Relaxed structures from a DFT study of Ir(C2H4)2(acac) adsorbed on Ir(211) precovered with 6.6 CH3 per nm²

They can include metastable forms and reference structures, such as a clean host or a free molecule. Learned potentials proposed many of the starting structures, and made any amorphous part.

A slab (C21H51Ir121O2), relaxed in rev-vdW-DF2 with the first 60 atoms held:
195
Lattice="13.643 0 0 -2.7286 13.3674 0 0 0 27.5" pbc="T T F"
Ir 6.822 0 6
Ir -0.273 1.337 6
Ir 6.276 2.674 6
Ir -0.819 4.01 6
Ir 5.73 5.347 6
Ir -1.364 6.684 6
Ir 5.184 8.02 6
Ir -1.91 9.357 6
Ir 4.639 10.694 6
Ir -2.456 12.031 6
Ir 2.183 0.446 6.788
Ir 8.732 1.782 6.788
Ir 1.637 3.119 6.788
Ir 8.186 4.456 6.788
Ir 1.091 5.792 6.788
Ir 7.64 7.129 6.788
Ir 0.546 8.466 6.788
Ir 7.094 9.803 6.788
Ir 0 11.139 6.788
Ir 6.549 12.476 6.788
Ir 11.187 0.891 7.575
Ir 4.093 2.228 7.575
Ir 10.642 3.565 7.575
Ir 3.547 4.901 7.575
Ir 10.096 6.238 7.575
Ir 3.002 7.575 7.575
Ir 9.55 8.912 7.575
Ir 2.456 10.248 7.575
Ir 9.004 11.585 7.575
Ir 1.91 12.922 7.575
Ir 0 0 8.363
Ir 6.549 1.337 8.363
Ir -0.546 2.674 8.363
Ir 6.003 4.01 8.363
Ir -1.091 5.347 8.363
Ir 5.457 6.684 8.363
Ir -1.637 8.02 8.363
Ir 4.912 9.357 8.363
Ir -2.183 10.694 8.363
Ir 4.366 12.031 8.363
Ir 9.004 0.446 9.151
Ir 1.91 1.782 9.151
Ir 8.459 3.119 9.151
Ir 1.364 4.456 9.151
Ir 7.913 5.792 9.151
Ir 0.819 7.129 9.151
Ir 7.367 8.466 9.151
Ir 0.273 9.803 9.151
Ir 6.822 11.139 9.151
Ir -0.273 12.476 9.151
Ir 4.366 0.891 9.938
Ir 10.914 2.228 9.938
Ir 3.82 3.565 9.938
Ir 10.369 4.901 9.938
Ir 3.274 6.238 9.938
Ir 9.823 7.575 9.938
Ir 2.729 8.912 9.938
Ir 9.277 10.248 9.938
Ir 2.183 11.585 9.938
Ir 8.732 12.922 9.938
Ir 6.807 0 10.716
Ir 13.359 1.334 10.718
Ir 6.253 2.666 10.708
Ir 12.808 3.998 10.707
Ir 5.709 5.347 10.716
Ir 12.255 6.683 10.712
Ir 5.165 8.017 10.714
Ir 11.709 9.36 10.726
Ir 4.625 10.7 10.703
Ir 11.177 12.032 10.722
Ir 2.153 0.445 11.526
Ir 8.693 1.776 11.471
Ir 1.613 3.11 11.521
Ir 8.146 4.445 11.459
Ir 1.063 5.781 11.463
Ir 7.598 7.126 11.48
Ir 0.52 8.475 11.468
Ir 7.066 9.808 11.484
Ir -0.035 11.144 11.513
Ir 6.525 12.462 11.478
Ir 3.011 7.588 12.242
Ir 11.193 0.903 12.284
Ir 4.09 2.225 12.294
Ir 10.638 3.555 12.272
Ir 3.538 4.883 12.262
Ir 10.1 6.252 12.27
Ir 9.569 8.889 12.323
Ir 2.464 10.275 12.272
Ir 9.016 11.579 12.289
Ir 1.904 12.929 12.286
Ir 13.621 0.003 13.092
Ir 6.532 1.35 13.141
Ir 13.078 2.669 13.089
Ir 5.985 4.002 13.123
Ir 12.546 5.355 13.074
Ir 11.999 8.019 13.102
Ir 4.895 9.375 13.087
Ir 11.446 10.685 13.099
Ir 4.353 12.041 13.105
Ir 5.496 6.706 13.221
Ir 0.815 7.131 13.731
Ir 8.978 0.436 13.759
Ir 8.422 3.13 13.826
Ir 7.905 5.774 13.75
Ir 7.383 8.51 13.784
Ir 1.882 1.821 13.907
Ir 1.308 4.5 13.886
Ir 0.28 9.764 13.872
Ir 6.81 11.139 13.913
Ir -0.291 12.458 13.889
Ir 10.799 2.232 14.541
Ir 10.351 4.877 14.476
Ir 3.177 6.243 14.476
Ir 4.31 0.886 14.6
Ir 3.77 3.599 14.579
Ir 2.675 8.879 14.556
Ir 9.241 10.244 14.585
Ir 2.158 11.57 14.553
Ir 8.632 12.96 14.55
Ir 9.753 7.512 14.676
C 5.269 6.725 15.325
H 5.57 7.717 15.691
C 0.54 4.848 15.847
H 5.859 5.913 15.753
C -1.134 12.189 15.805
C 1.183 1.899 15.911
H 0.088 1.984 15.909
H 0.175 5.881 15.949
H 4.257 6.614 15.923
H -1.296 9.233 15.922
C -0.204 9.275 15.872
H -1.433 11.157 15.948
H -2.028 12.809 15.866
H -0.305 4.167 16.018
C 6.292 10.966 15.959
H 8.655 0.854 16.149
H 6.796 2.522 16.1
H 5.613 10.11 16.073
H 0.2 8.297 16.16
H 5.787 11.884 16.282
H 1.488 0.99 16.424
H 1.611 2.759 16.43
C 3.129 11.714 16.382
C 11.669 0.118 16.543
O 10.629 5.232 16.455
H 3.879 10.933 16.5
H 3.594 12.7 16.508
Ir 9.252 3.528 16.591
C 4.141 4.029 16.595
H 1.333 4.689 16.59
C 10.457 6.607 16.607
C 2.825 8.621 16.637
H 0.198 10.037 16.553
C 9.809 10.385 16.588
H 7.181 10.807 16.578
H -0.403 12.477 16.57
C 4.224 0.873 16.684
H 11.462 1.177 16.754
H 5.221 4.171 16.755
O 7.71 5.267 16.831
C 9.143 7.202 16.763
H 10.586 9.65 16.823
H 10.199 11.375 16.83
H 9.982 13.289 16.834
H 3.609 4.93 16.94
H 3.371 1.465 17.027
C 8.518 1.544 16.992
C 7.45 2.464 16.975
H -1.086 6.867 17.028
H 2.442 7.641 16.963
H 3.878 8.716 16.952
H 5.156 1.291 17.095
C 7.946 6.466 17.117
H 2.239 9.402 17.137
H 2.34 11.571 17.14
H 8.251 12.862 17.138
H 1.373 13.223 17.063
H 3.799 3.187 17.207
H 8.924 10.192 17.219
H 9.179 8.175 17.256
C 11.585 7.123 17.459
H 6.797 8.23 17.633
H 11.532 8.204 17.621
H 8.902 1.171 17.945
H 7.021 2.838 17.909
H 11.562 3.599 17.948
C 6.96 7.202 17.992
H 6.01 6.66 18.057
C 10.631 3.068 18.167
H 10.756 2.009 18.39
H 11.512 6.624 18.442
C 9.515 3.776 18.696
H 9.602 4.841 18.933
H 7.393 7.28 19.005
H 8.767 3.242 19.29

A slab (C21H51Ir121O2), relaxed in rev-vdW-DF2 with the first 60 atoms held:
195
Lattice="13.643 0 0 -2.7286 13.3674 0 0 0 27.5" pbc="T T F"
Ir 6.822 0 6
Ir -0.273 1.337 6
Ir 6.276 2.674 6
Ir -0.819 4.01 6
Ir 5.73 5.347 6
Ir -1.364 6.684 6
Ir 5.184 8.02 6
Ir -1.91 9.357 6
Ir 4.639 10.694 6
Ir -2.456 12.031 6
Ir 2.183 0.446 6.788
Ir 8.732 1.782 6.788
Ir 1.637 3.119 6.788
Ir 8.186 4.456 6.788
Ir 1.091 5.792 6.788
Ir 7.64 7.129 6.788
Ir 0.546 8.466 6.788
Ir 7.094 9.803 6.788
Ir 0 11.139 6.788
Ir 6.549 12.476 6.788
Ir 11.187 0.891 7.575
Ir 4.093 2.228 7.575
Ir 10.642 3.565 7.575
Ir 3.547 4.901 7.575
Ir 10.096 6.238 7.575
Ir 3.002 7.575 7.575
Ir 9.55 8.912 7.575
Ir 2.456 10.248 7.575
Ir 9.004 11.585 7.575
Ir 1.91 12.922 7.575
Ir 0 0 8.363
Ir 6.549 1.337 8.363
Ir -0.546 2.674 8.363
Ir 6.003 4.01 8.363
Ir -1.091 5.347 8.363
Ir 5.457 6.684 8.363
Ir -1.637 8.02 8.363
Ir 4.912 9.357 8.363
Ir -2.183 10.694 8.363
Ir 4.366 12.031 8.363
Ir 9.004 0.446 9.151
Ir 1.91 1.782 9.151
Ir 8.459 3.119 9.151
Ir 1.364 4.456 9.151
Ir 7.913 5.792 9.151
Ir 0.819 7.129 9.151
Ir 7.367 8.466 9.151
Ir 0.273 9.803 9.151
Ir 6.822 11.139 9.151
Ir -0.273 12.476 9.151
Ir 4.366 0.891 9.938
Ir 10.914 2.228 9.938
Ir 3.82 3.565 9.938
Ir 10.369 4.901 9.938
Ir 3.274 6.238 9.938
Ir 9.823 7.575 9.938
Ir 2.729 8.912 9.938
Ir 9.277 10.248 9.938
Ir 2.183 11.585 9.938
Ir 8.732 12.922 9.938
Ir 13.351 1.336 10.713
Ir 6.254 2.67 10.715
Ir 12.81 4.006 10.709
Ir 5.714 5.343 10.717
Ir 12.269 6.68 10.715
Ir 5.16 8.015 10.718
Ir 11.709 9.346 10.721
Ir 4.624 10.693 10.712
Ir 11.158 12.025 10.717
Ir 4.076 13.361 10.708
Ir 2.147 0.435 11.458
Ir 8.7 1.771 11.479
Ir 1.612 3.128 11.482
Ir 8.153 4.45 11.479
Ir 1.067 5.781 11.49
Ir 7.608 7.112 11.488
Ir 0.516 8.461 11.485
Ir 7.068 9.792 11.468
Ir -0.034 11.118 11.48
Ir 6.526 12.48 11.479
Ir 11.178 0.899 12.302
Ir 4.106 2.241 12.26
Ir 10.646 3.575 12.266
Ir 3.551 4.895 12.294
Ir 10.1 6.247 12.269
Ir 3.015 7.589 12.284
Ir 9.564 8.896 12.285
Ir 2.45 10.252 12.293
Ir 9.013 11.596 12.281
Ir 1.91 12.924 12.259
Ir 13.635 0 13.123
Ir 6.539 1.332 13.102
Ir -0.537 2.668 13.091
Ir 5.987 4.012 13.112
Ir 12.542 5.348 13.094
Ir 5.435 6.681 13.118
Ir 12.001 8.009 13.121
Ir 4.917 9.353 13.108
Ir 11.435 10.685 13.109
Ir 4.375 12.022 13.096
Ir 1.903 1.762 13.776
Ir 8.409 3.101 13.755
Ir 0.831 7.131 13.784
Ir 7.365 8.461 13.786
Ir 6.817 11.135 13.779
Ir -0.337 12.464 13.759
Ir 8.956 0.419 13.909
Ir 1.333 4.441 13.916
Ir 7.879 5.782 13.902
Ir 0.232 9.785 13.901
Ir 4.256 0.816 14.53
Ir 10.845 2.225 14.515
Ir 10.281 4.825 14.536
Ir 2.126 11.588 14.503
Ir 3.756 3.485 14.553
Ir 3.182 6.226 14.596
Ir 9.786 7.528 14.556
Ir 2.69 8.928 14.553
Ir 9.152 10.213 14.596
Ir 8.691 12.921 14.554
C 8.358 0.314 15.947
H -0.191 3.54 15.94
C 0.625 4.273 15.91
C 7.288 5.696 15.941
C -0.328 9.727 15.943
H 6.246 6.032 16.01
H -1.362 10.089 16.038
H 4.973 12.811 16.082
H 7.813 1.232 16.214
H 5.668 2.736 16.311
C 10.61 3.767 16.322
H 7.367 4.659 16.298
H 0.264 5.253 16.256
H -0.262 8.692 16.309
C 3.73 9.346 16.318
H 4.139 10.364 16.338
C 1.921 13.098 16.286
C 9.726 13.253 16.339
H 12.83 0.916 16.406
H 10.771 2.606 16.391
C 4.751 3.338 16.384
H 11.651 6.828 16.391
C 10.722 7.415 16.424
H 4.556 8.633 16.447
H 2.169 11.949 16.361
H 10.576 12.56 16.421
H 0.338 10.368 16.538
H 9.238 0.211 16.599
H 1.444 3.935 16.556
H 7.921 6.348 16.557
H 5.017 4.351 16.707
C 3.2 6.238 16.682
C 8.908 10.147 16.673
H 5.509 0.175 16.813
H 11.492 4.171 16.84
H 10.954 8.432 16.761
H 9.692 3.874 16.921
H 0.998 13.139 16.882
H 4.201 6.55 17.026
H 8.612 9.145 17.009
H 8.146 10.872 16.993
H 4.068 2.875 17.117
H 2.978 5.24 17.077
H 2.455 6.949 17.064
H 10.014 6.943 17.126
H 2.99 9.221 17.129
H 9.877 10.415 17.128
H 9 13.06 17.149
H 1.633 1.777 17.393
C 1.503 1.636 18.481
H 6.096 2.115 18.461
H 0.461 1.341 18.653
H 3.769 11.004 18.809
H -1.708 12.419 18.754
H 4.983 12.387 18.775
C 2.475 0.589 18.945
H 0.139 9.386 18.935
H -1.504 10.11 18.949
H 1.716 2.596 18.971
C -0.662 12.613 18.988
H 7.57 1.188 19.055
O 3.651 1.034 19.233
C 6.532 1.484 19.241
C 0.129 11.498 19.303
C 4.15 11.907 19.297
C -0.507 10.139 19.406
O 1.396 11.514 19.539
Ir 2.531 13.21 19.667
H -0.601 9.873 20.471
C 6.046 1.578 20.567
C 3.982 12.068 20.694
H 5.219 2.26 20.789
H 3.49 11.282 21.276
H 4.69 12.676 21.263
H 6.698 1.363 21.417

A slab (C21H51Ir121O2), relaxed in rev-vdW-DF2 with the first 60 atoms held:
195
Lattice="13.643 0 0 -2.7286 13.3674 0 0 0 27.5" pbc="T T F"
Ir 6.822 0 6
Ir -0.273 1.337 6
Ir 6.276 2.674 6
Ir -0.819 4.01 6
Ir 5.73 5.347 6
Ir -1.364 6.684 6
Ir 5.184 8.02 6
Ir -1.91 9.357 6
Ir 4.639 10.694 6
Ir -2.456 12.031 6
Ir 2.183 0.446 6.788
Ir 8.732 1.782 6.788
Ir 1.637 3.119 6.788
Ir 8.186 4.456 6.788
Ir 1.091 5.792 6.788
Ir 7.64 7.129 6.788
Ir 0.546 8.466 6.788
Ir 7.094 9.803 6.788
Ir 0 11.139 6.788
Ir 6.549 12.476 6.788
Ir 11.187 0.891 7.575
Ir 4.093 2.228 7.575
Ir 10.642 3.565 7.575
Ir 3.547 4.901 7.575
Ir 10.096 6.238 7.575
Ir 3.002 7.575 7.575
Ir 9.55 8.912 7.575
Ir 2.456 10.248 7.575
Ir 9.004 11.585 7.575
Ir 1.91 12.922 7.575
Ir 0 0 8.363
Ir 6.549 1.337 8.363
Ir -0.546 2.674 8.363
Ir 6.003 4.01 8.363
Ir -1.091 5.347 8.363
Ir 5.457 6.684 8.363
Ir -1.637 8.02 8.363
Ir 4.912 9.357 8.363
Ir -2.183 10.694 8.363
Ir 4.366 12.031 8.363
Ir 9.004 0.446 9.151
Ir 1.91 1.782 9.151
Ir 8.459 3.119 9.151
Ir 1.364 4.456 9.151
Ir 7.913 5.792 9.151
Ir 0.819 7.129 9.151
Ir 7.367 8.466 9.151
Ir 0.273 9.803 9.151
Ir 6.822 11.139 9.151
Ir -0.273 12.476 9.151
Ir 4.366 0.891 9.938
Ir 10.914 2.228 9.938
Ir 3.82 3.565 9.938
Ir 10.369 4.901 9.938
Ir 3.274 6.238 9.938
Ir 9.823 7.575 9.938
Ir 2.729 8.912 9.938
Ir 9.277 10.248 9.938
Ir 2.183 11.585 9.938
Ir 8.732 12.922 9.938
Ir 13.351 1.336 10.713
Ir 6.254 2.67 10.715
Ir 12.81 4.006 10.709
Ir 5.714 5.342 10.717
Ir 12.271 6.68 10.715
Ir 5.159 8.014 10.719
Ir 11.71 9.346 10.721
Ir 4.623 10.692 10.713
Ir 11.159 12.024 10.717
Ir 4.076 13.36 10.708
Ir 2.148 0.435 11.457
Ir 8.702 1.771 11.477
Ir 1.612 3.128 11.482
Ir 8.152 4.449 11.477
Ir 1.067 5.78 11.491
Ir 7.607 7.112 11.487
Ir 0.518 8.461 11.486
Ir 7.068 9.792 11.467
Ir -0.033 11.117 11.481
Ir 6.526 12.48 11.479
Ir 11.18 0.898 12.301
Ir 4.107 2.239 12.264
Ir 10.646 3.575 12.266
Ir 3.551 4.893 12.296
Ir 10.098 6.248 12.265
Ir 3.015 7.587 12.286
Ir 9.564 8.896 12.284
Ir 2.45 10.254 12.298
Ir 9.014 11.596 12.28
Ir 1.911 12.924 12.261
Ir 13.636 0 13.12
Ir 6.542 1.332 13.101
Ir -0.538 2.667 13.091
Ir 5.987 4.011 13.115
Ir 12.542 5.348 13.095
Ir 5.435 6.68 13.119
Ir 12.001 8.009 13.118
Ir 4.916 9.353 13.11
Ir 11.435 10.684 13.109
Ir 4.376 12.023 13.098
Ir 1.904 1.762 13.774
Ir 8.411 3.1 13.752
Ir 0.83 7.129 13.785
Ir 7.364 8.461 13.785
Ir 6.818 11.132 13.778
Ir -0.335 12.462 13.759
Ir 8.963 0.419 13.905
Ir 1.332 4.434 13.917
Ir 7.88 5.78 13.893
Ir 0.23 9.782 13.909
Ir 4.253 0.816 14.53
Ir 10.85 2.226 14.518
Ir 10.29 4.827 14.536
Ir 2.119 11.59 14.504
Ir 3.764 3.486 14.56
Ir 3.181 6.224 14.598
Ir 9.783 7.526 14.551
Ir 2.689 8.927 14.556
Ir 9.152 10.211 14.594
Ir 8.694 12.918 14.552
C 8.379 0.326 15.945
H -0.293 3.638 15.911
C 0.628 4.234 15.911
C 7.296 5.683 15.931
H 6.28 6.089 16.023
C -0.338 9.715 15.953
H -1.386 10.033 16.035
H 5.069 12.776 16.11
H 7.76 1.206 16.177
C 10.522 3.749 16.315
H 7.308 4.636 16.265
H 0.428 5.232 16.324
H 11.73 6.893 16.303
H -0.23 8.687 16.326
C 3.722 9.34 16.327
C 1.954 13.149 16.309
C 9.749 13.232 16.326
H 12.894 0.879 16.381
H 10.768 2.601 16.389
H 5.613 2.713 16.396
C 4.716 3.348 16.42
C 10.755 7.393 16.396
H 4.553 8.631 16.448
H 4.125 10.361 16.355
H 2.125 11.994 16.384
H 10.568 12.505 16.425
H 1.39 3.722 16.517
H 7.984 6.272 16.549
H 9.264 0.32 16.597
H 0.294 10.386 16.551
H 5.004 4.361 16.727
C 3.168 6.228 16.685
C 8.882 10.126 16.667
H 5.588 0.197 16.773
H 10.91 8.407 16.786
H 9.559 3.789 16.85
H 11.338 4.188 16.92
H 4.172 6.513 17.042
H 8.565 9.123 16.981
H 8.126 10.857 16.987
H 1.066 13.264 16.951
H 3.987 2.93 17.136
H 2.913 5.233 17.069
H 10.122 6.819 17.092
H 2.436 6.956 17.062
H 2.984 9.202 17.136
H 9.848 10.371 17.142
H 9.013 13.078 17.136
H 8.084 1.055 18.646
H 11.991 1.841 18.561
H -0.183 2.949 18.582
H -1.289 6.343 18.554
H 0.048 5.111 18.835
H 8.354 7.551 18.788
H 6.631 2.049 19.005
H 6.821 6.648 19.036
C 12.565 2.599 19.105
H 6.89 4.333 19.177
C -0.874 5.568 19.207
C 7.649 1.798 19.329
C 7.97 4.289 19.313
C 8.539 3.009 19.394
C 8.637 5.52 19.417
C 7.843 6.797 19.403
O 9.792 2.743 19.544
O 9.908 5.682 19.552
Ir 11.264 4.157 19.691
H 7.6 1.334 20.327
H 7.797 7.198 20.429
C 12.485 2.646 20.517
C -1.141 5.606 20.597
H 11.859 1.922 21.049
H 11.87 6.401 21.003
H -0.32 3.034 21.102
H -0.429 5.183 21.31

A slab (C21H51Ir121O2), relaxed in rev-vdW-DF2 with the first 60 atoms held:
195
Lattice="13.643 0 0 -2.7286 13.3674 0 0 0 27.5" pbc="T T F"
Ir 6.822 0 6
Ir -0.273 1.337 6
Ir 6.276 2.674 6
Ir -0.819 4.01 6
Ir 5.73 5.347 6
Ir -1.364 6.684 6
Ir 5.184 8.02 6
Ir -1.91 9.357 6
Ir 4.639 10.694 6
Ir -2.456 12.031 6
Ir 2.183 0.446 6.788
Ir 8.732 1.782 6.788
Ir 1.637 3.119 6.788
Ir 8.186 4.456 6.788
Ir 1.091 5.792 6.788
Ir 7.64 7.129 6.788
Ir 0.546 8.466 6.788
Ir 7.094 9.803 6.788
Ir 0 11.139 6.788
Ir 6.549 12.476 6.788
Ir 11.187 0.891 7.575
Ir 4.093 2.228 7.575
Ir 10.642 3.565 7.575
Ir 3.547 4.901 7.575
Ir 10.096 6.238 7.575
Ir 3.002 7.575 7.575
Ir 9.55 8.912 7.575
Ir 2.456 10.248 7.575
Ir 9.004 11.585 7.575
Ir 1.91 12.922 7.575
Ir 0 0 8.363
Ir 6.549 1.337 8.363
Ir -0.546 2.674 8.363
Ir 6.003 4.01 8.363
Ir -1.091 5.347 8.363
Ir 5.457 6.684 8.363
Ir -1.637 8.02 8.363
Ir 4.912 9.357 8.363
Ir -2.183 10.694 8.363
Ir 4.366 12.031 8.363
Ir 9.004 0.446 9.151
Ir 1.91 1.782 9.151
Ir 8.459 3.119 9.151
Ir 1.364 4.456 9.151
Ir 7.913 5.792 9.151
Ir 0.819 7.129 9.151
Ir 7.367 8.466 9.151
Ir 0.273 9.803 9.151
Ir 6.822 11.139 9.151
Ir -0.273 12.476 9.151
Ir 4.366 0.891 9.938
Ir 10.914 2.228 9.938
Ir 3.82 3.565 9.938
Ir 10.369 4.901 9.938
Ir 3.274 6.238 9.938
Ir 9.823 7.575 9.938
Ir 2.729 8.912 9.938
Ir 9.277 10.248 9.938
Ir 2.183 11.585 9.938
Ir 8.732 12.922 9.938
Ir 13.344 1.342 10.73
Ir 6.247 2.665 10.707
Ir 12.803 3.994 10.722
Ir 5.708 5.351 10.718
Ir 12.258 6.685 10.714
Ir 5.163 8.016 10.715
Ir 11.711 9.357 10.727
Ir 4.625 10.7 10.704
Ir 11.172 12.026 10.712
Ir 4.078 13.365 10.715
Ir 2.147 0.441 11.486
Ir 8.697 1.772 11.472
Ir 1.584 3.127 11.509
Ir 8.153 4.438 11.456
Ir 1.06 5.788 11.469
Ir 7.602 7.124 11.477
Ir 0.517 8.481 11.474
Ir 7.066 9.803 11.479
Ir -0.037 11.144 11.511
Ir 6.527 12.46 11.479
Ir 3.003 7.592 12.246
Ir 11.19 0.887 12.293
Ir 4.113 2.233 12.273
Ir 10.645 3.558 12.258
Ir 3.539 4.892 12.267
Ir 10.112 6.25 12.271
Ir 9.575 8.888 12.323
Ir 2.457 10.277 12.279
Ir 9.013 11.571 12.293
Ir 1.902 12.926 12.282
Ir 13.624 0.004 13.08
Ir 6.545 1.348 13.131
Ir 5.991 4.012 13.1
Ir -1.077 5.356 13.091
Ir -1.632 8.027 13.121
Ir 4.894 9.371 13.08
Ir 11.446 10.697 13.102
Ir 4.347 12.031 13.1
Ir 5.503 6.709 13.227
Ir -0.519 2.674 13.323
Ir 7.906 5.762 13.743
Ir 0.813 7.149 13.75
Ir 8.968 0.424 13.759
Ir 1.959 1.809 13.778
Ir 8.427 3.118 13.821
Ir 7.388 8.497 13.777
Ir 1.363 4.519 13.91
Ir 0.274 9.81 13.882
Ir 6.797 11.117 13.903
Ir -0.306 12.51 13.892
Ir 10.342 4.871 14.46
Ir 3.21 6.268 14.489
Ir 4.31 0.908 14.591
Ir 10.73 2.202 14.589
Ir 3.792 3.587 14.57
Ir 2.656 8.892 14.566
Ir 9.247 10.225 14.578
Ir 2.168 11.598 14.558
Ir 8.613 12.902 14.572
Ir 9.756 7.496 14.663
C 5.322 6.784 15.333
C 12.845 2.508 15.396
H 5.629 7.781 15.68
H -0.084 1.771 15.799
H 5.918 5.981 15.772
H -2.155 12.229 15.792
C -1.158 12.672 15.826
H 11.893 2 15.924
H 12.913 3.461 15.914
H 4.312 6.691 15.925
C -0.178 9.677 15.939
C 6.251 10.831 15.928
C 1.074 4.778 16.017
H 5.426 10.109 15.965
H 1.484 0.356 16.137
H 6.702 2.566 16.052
H -1.246 9.876 16.051
H 8.502 0.848 16.154
H 0.033 5.084 16.183
H 0.076 8.676 16.298
O 10.666 5.131 16.446
H -0.979 6.874 16.446
C 3.132 11.833 16.385
H 5.931 11.789 16.358
H 1.296 3.826 16.52
H 1.714 5.554 16.466
C 10.552 6.518 16.538
H 0.399 10.411 16.516
H 7.098 10.438 16.503
H 3.883 11.059 16.536
H -0.528 12.143 16.549
H 3.597 12.823 16.475
Ir 9.184 3.504 16.587
C 4.279 4.044 16.556
H 5.355 4.25 16.634
C 9.894 10.298 16.562
C 4.062 0.9 16.67
C 2.836 8.694 16.651
C 8.629 13.076 16.657
C 9.285 7.156 16.809
H 10.652 9.535 16.759
H 10.319 11.27 16.829
C 7.338 2.503 16.94
H 3.724 4.916 16.935
O 7.762 5.285 16.865
H 10.686 0.512 16.976
H 3.204 1.522 16.955
C 8.37 1.548 16.99
H 2.438 7.73 17.007
H 3.895 8.771 16.95
H 1.152 13.253 17.031
H 9.653 13.3 17.007
H 4.978 1.291 17.14
C 8.056 6.476 17.149
C 11.822 7.057 17.127
H 2.275 9.498 17.142
H 8.288 12.142 17.115
H 4.032 3.19 17.196
H 9.018 10.115 17.209
H 2.345 11.726 17.151
H 9.377 8.121 17.307
H 11.76 8.13 17.329
H 6.946 8.283 17.592
H 6.905 2.903 17.862
H 8.714 1.172 17.957
H 11.489 3.483 17.962
H 6.111 6.751 18.047
C 7.077 7.264 17.985
H 12.022 6.53 18.077
C 10.544 2.972 18.165
H 10.64 1.906 18.368
C 9.454 3.713 18.702
H 9.584 4.77 18.951
H 7.492 7.362 19.004
H 8.681 3.202 19.283
